Q: What does optB88-vdW//r²SCAN+rVV10 give for bis(acetylacetonato)dioxomolybdenum adsorbed on a full inhibitor layer of butanethiol (bound by BuSH → C4H9S* + ½ H2; 5.9 per nm²) on Mo (110), bare (supercell area of 1.54 nm²) (remark: not checked against measurements)?
A: The non-dissociative adsorption energy (negative if bound) is -0.94 eV.

Task: estimate the r²SCAN+rVV10 result for an unsupported c-ZrO$_{2}$(111) film (P-43m, 5 cation layers) (2 substitutional (NH)_O per 45 Å² of each surface) (remark: not checked against measurements; the film left that phase as it relaxed, and what it became depends on the search).
Answer: mean bond distance from surface NH to its 3 neighbouring cations 2.34 Å, mean Bader charge q$_{B}$ of surface NH species shared by 3 metal centres -1.24 e, average bond length d$_{avg}$ of surface O coordinated to 3 metal atoms 2.20 Å, average Bader charge of 3-fold coordinated surface O -1.35 e, average bond length d$_{avg}$ of surface O coordinated to 4 metal atoms 2.21 Å and average Bader charge of 4-fold coordinated surface O -1.34 e

Q: What does rev-vdW-DF2 give for the reaction BH2OC(CF3)(CHC(CF3)(O))* → BHOC(CF3)(CHC(CF3)(O))* + H* on Ru(0001) (remark: not checked against measurements)?
A: The ΔE$_{rxn}$ (species adsorbed separately) is -0.27 eV.

Task: estimate the PBEsol on r²SCAN+rVV10 geometries result for tetragonal PbTiO$_{3}$ with Ta replacing Ti at the 180° domain wall on (100) (a and b fixed to the SrTiO$_{3}$ lattice, q = +1, defect site (0.5, 0.5, 0.5) in the paraelectric reference cell, 65 Å² of wall per defect) (remark: not checked against measurements; uncorrected for its images' field, which can attract the wall).
Answer: binding energy of the defect to the domain wall, positive for attraction 0.040 eV and unsigned energy difference of the defect between the two domains 0.001 eV

Q: What does TASK give for O vacancy close to the GaN(0001)/Al$_{2}$O$_{3}$ interface (0.8 Å into amorphous Al$_{2}$O$_{3}$ from interface 1, Ga face (0001) of GaN against Al$_{2}$O$_{3}$, site bonded to 2 Al + 1 Ga) (remark: one site in one model; a lower structure may be missing; the same calculation in HSE06 missed its lab check)?
A: The defect effective U parameter centered on charge state +1 is -0.52 eV.

Task: estimate the r²SCAN + transition-state theory with a kT/h prefactor result for a regular Si-O bond near the interface of SiO2 on the polar faces of GaN (1.3 Å into the amorphous SiO2 from interface 1, the Ga face, (0001), of GaN against SiO2, total charge 0, reaction: Si-O + H2O → Si-OH + H-O) (remark: one path at one site in one model; an end point may not be fully relaxed; more than one step, with one saddle converged; the products have a lower arrangement; not checked against measurements).
Answer: log10(k$_{reverse}$ [s⁻¹]) at 125 °C, incl. ZPE -12.9 and log10(k$_{reverse}$ [s⁻¹]) at 400 °C, incl. ZPE -2.1

Task: estimate the PBE0-D3(BJ)//ωB97X-D3(BJ) result for the gas-phase dissociative electron attachment e⁻ + GaH(OH) → GaH⁻ + OH (remark: not checked against measurements).
Answer: thermochemical onset at 0 K 2.71 eV

Q: What does r²SCAN+rVV10 give for the etch step (*Ge)(*GeH)(*Si)Si(OH) + H2O(g) → (*Ge)(*Si)Si(OH)2 + *GeH2 (H2O breaking the Si-Ge dimer bond) on (100) surface of Si$_{0.5}$Ge$_{0.5}$ in the 2×1 reconstruction with one H at each end of every dimer (1.22 nm² surface cell, reaction at Si breaking its 2.46 Å bond, initial-state bond distances 1.66 Å (O), 2.36 Å (Si), 2.40 Å (Ge) and 2.46 Å (Ge)) (remark: its k-points omit Γ, so the gap may be too wide; one random arrangement of the alloy)?
A: The calculated initial thin-slab band gap including surface states is 1.63 eV, the calculated transition-state bandgap of the thin slab with surface states is 1.63 eV and the calculated band gap of the thin slab with adsorbed products, including surface states is 1.71 eV.